DFT results

compound & theory & superconducting temperature by isotropic Eliashberg theory [K] \\
\hline
δ-NbNi$_{3}$ & isotropic Eliashberg theory in PBEsol & 0.0 \\